DFT results

We ran HSE06, as a correction to r2SCAN+rVV10 on the (1 1 0) facet of BiOS [Cmce, #64] (remark: about 0.4 eV less on a face of like energy) and found that its ionisation energy by HSE06 is 4.36 eV and its electron affinity by HSE06 at the most stable face is 3.29 eV. When the (0 0 1) facet of Cr3AgO8 [C2/m, #12] is calculated with HSE06, as a correction to r2SCAN+rVV10 (remark: about 1.2 eV more on a face of like energy), the ionisation energy by HSE06 is 6.36 eV and the electron affinity by HSE06 at the most stable face is 4.06 eV. We ran HSE06, as a correction to r2SCAN+rVV10 on the (0 1 0) facet of Cd(NO3)(OH)·H2O [Pbca, #61] and found that its ionisation energy by HSE06 is 8.58 eV and its electron affinity by HSE06 is 3.29 eV. When the (0001) facet of KSbO3 [R-3, #148] is calculated with HSE06, as a correction to r2SCAN+rVV10, the ionisation energy by HSE06 is 4.93 eV and the electron affinity by HSE06 at the most stable face is 0.25 eV. We ran HSE06, as a correction to r2SCAN+rVV10 on the (1 0 0) facet of Hg4MgTe5 [I-4m2, #119] and found that its ionisation energy by HSE06 is 5.32 eV and its electron affinity by HSE06 is 4.73 eV. When the (0 0 1) facet of scheelite WSrO4 [I41/a, #88] is calculated with HSE06, as a correction to r2SCAN+rVV10, the ionisation energy by HSE06 is 8.32 eV and the electron affinity by HSE06 at the most stable face is 2.15 eV. When the (0 1 0) facet of ZrAg2Cs2Te4 [C222, #21] is calculated with HSE06, as a correction to r2SCAN+rVV10, the ionisation energy by HSE06 is 2.66 eV and the electron affinity by HSE06 at the most stable face is 0.82 eV. We ran HSE06, as a correction to r2SCAN+rVV10 on the (0 0 1) facet of Au2HgGeTe2Se2 [C2, #5] (remark: about 0.5 eV more on a face of like energy) and found that its ionisation energy by HSE06 is 5.52 eV and its electron affinity by HSE06 at the most stable face is 3.96 eV. We ran HSE06, as a correction to r2SCAN+rVV10 on the (1 1 0) facet of GaCd2CuTe4 [I-42m, #121] and found that its ionisation energy by HSE06 is 5.42 eV and its electron affinity by HSE06 at the most stable face is 4.08 eV. We ran HSE06, as a correction to r2SCAN+rVV10 on the (11-20) surface of ZnSnN2 [P3m1] and found that its ionisation energy by HSE06 is 4.82 eV and its electron affinity by HSE06 is 2.83 eV. We ran HSE06, as a correction to r2SCAN+rVV10 on the (1 0 0) facet of Cd5OS4 [I-4m2, #119] and found that its ionisation energy by HSE06 is 6.63 eV and its electron affinity by HSE06 is 4.86 eV. When the (0 1 0) facet of Nb2SrO4 [Pbcm, #57] is calculated with HSE06, as a correction to r2SCAN+rVV10, the ionisation energy by HSE06 is 2.16 eV and the electron affinity by HSE06 is 0.23 eV.